DFT results

the aqueous cleavage of the Si-N bond of Si(NHSiH3)2F-NHSiH3 (a cluster model of silicon nitride) by water (helped by H3PO4), 3 further explicit waters, etchant at 1 mol/L, associative path by PBE0-D3(BJ)/SMD//B3LYP-D4 (remark: this method missed its lab check) → Gibbs energy of the seventh transition state relative to the separated reactants (H transfer, 25 °C) 10.9 kJ/mol, relative Gibbs energy of adduct IM7 at 25 °C (separated reactants = 0) 11.8 kJ mol⁻¹, Gibbs energy of the eighth transition state relative to the separated reactants (Si-N breaks, 25 °C) 24.5 kJ/mol, ΔG(separated reactants → product complex) at 25 °C -28.5 kJ mol⁻¹
Si-N bond-breaking reaction in wet etching of silicon nitride by aqueous HF plus H3O⁺ (cluster model Si(NH2)3-NHSi(NH2)3), extra explicit H2O: 3, etchant: 1 mol/L, preassociated, mechanism: associative by r²SCAN-D4/SMD//B3LYP-D4 (remark: this method missed its lab check) → Gibbs energy of the seventh transition state relative to the separated reactants (H transfer, 25 °C) -131.2 kJ/mol, relative Gibbs energy of adduct IM7 at 25 °C (separated reactants = 0) -134.4 kJ mol⁻¹, Gibbs energy of the eighth transition state relative to the separated reactants (Si-N breaks, 25 °C) -118.8 kJ/mol, ΔG(separated reactants → product complex) at 25 °C -174.3 kJ mol⁻¹